Simulation summary

Compound	Space group	System	Functional	IP [eV]
Ag3VO4	C2/c	(31-2) surface, ending in O over 2 O, from the bulk band edges	r2SCAN	5.55
ordered Mg<sub>0.25</sub>Zn<sub>0.75</sub>O	Pmn2<sub>1</sub>, orthorhombic	(100) slab, top layer Zn<sub>2</sub>O<sub>2</sub>, then MgZnO<sub>2</sub>, from the bulk band edges	r2SCAN	6.55
LuVO3	Pnma	(100) surface, ending in 2 O over Lu, from the bulk band edges	HSE06	4.99
Na<sub>3</sub>ThP<sub>3</sub>O<sub>11</sub>	P-1, triclinic	(001) slab, top layer half a layer of O, then Na, from the bulk band edges	HSE06	8.29
ordered In<sub>0.25</sub>Ga<sub>1.75</sub>O<sub>3</sub>	P-1, triclinic	(110) slab, top layer 3 O, then InGa<sub>3</sub>O<sub>5</sub>, from the bulk band edges	HSE06	7.85
BaSn2O2(OH)2	P21/m	(100) surface, ending in O over H, from the bulk band edges	HSE06	5.66
CoYSr<sub>3</sub>O<sub>6</sub>	R-3c, rhombohedral	(11-20) slab, top layer 2 Sr, then 2 O, from the bulk band edges	HSE06	4.24
Ba3Ti2O7	I4/mmm	(100) surface, ending in Ba3Ti2O7 over Ba3Ti2O7, from the bulk band edges	r2SCAN	4.62
SnHf<sub>3</sub>Sr<sub>4</sub>O<sub>12</sub>	P-1, triclinic	(001) slab, top layer 2 O, then HfSn, from the bulk band edges	r2SCAN	6.08
YAgSe2	P212121	(011) surface, ending in Ag over Se, from the bulk band edges	HSE06	5.77
Sc<sub>4</sub>O<sub>4</sub>S<sub>3</sub>	Amm2, orthorhombic	(100) slab, top layer half a layer of ScOS, then ScO, from the bulk band edges	HSE06	5.56
SiSeS	Ima2, orthorhombic	(010) slab, top layer Se, then S, from the bulk band edges	r2SCAN+rVV10	6.07
ZnP<sub>2</sub>	Pna2<sub>1</sub>, orthorhombic	(110) slab, top layer Zn, then ZnP<sub>2</sub>, from the bulk band edges	HSE06	5.41
SnZnLa<sub>2</sub>O<sub>6</sub>	R-3, rhombohedral	(0001) slab, top layer half a layer of Zn, then LaO<sub>3</sub>, from the bulk band edges	r2SCAN	5.11
Ca2CrVO7	Cm	(31-1) surface, ending in half a plane of O over O, O, half a plane of O and CaCr, from the bulk band edges	r2SCAN+U	5.37
β-K2SO4-type CoRb<sub>2</sub>Cl<sub>4</sub>	-	(001) slab, top layer Rb, then 2 Cl, pattern: 2 of 2 that end so, from the bulk band edges	HSE06	6.61